First-principles data

crystal  case  functional  remark  highest temperature of the ALD window (scanned from 50 to 400 °C) [°C]
thermal ALD of Rh on Rh(211) from [RhCl(PF3)2]2, then O2, then H2  doses: 10 Pa for 2 s then 100 Pa for 10 s then 100 Pa for 10 s, with 5 s purges  a mean-field microkinetic model on optB88-vdW//rev-vdW-DF2 (worse than guessing on published processes)  this model missed its lab check; every site acts as a step edge in the model; saturation is unsure, as dense layers rebuild the surface  350
thermal atomic layer deposition of Ir by sequential exposure of Ir(111) to (η⁵-C₅H₅)Ir(C₂H₄)₂ and H2  doses: 10 Pa for 2 s then 100 Pa for 10 s, with 5 s purges  a mean-field microkinetic model on r2SCAN+rVV10//rev-vdW-DF2 (worse than guessing on published processes)  this model missed its lab check; the model has no sink for the precursor's carbon, so any that stays limits growth; no sign that the precursor is stable  400